First-principles data

PBE0-D3(BJ)//ωB97X-D3(BJ) run on the gas-phase dissociative ionization e⁻ + CoCp(NCMe) → CoCp + MeCN⁺ + 2 e⁻, NCMe: acetonitrile (remark: not checked against measurements; a ground state's spin is unsure) finished: thermochemical threshold at 0 K = 13.35 eV
ωB97M-V//ωB97X-D3(BJ) run on gas-phase dissociative electron attachment e⁻ + NbCl4(OtBu) → NbCl4⁻ + OtBu (remark: not checked against measurements) finished: thermochemical threshold at 0 K = 0.65 eV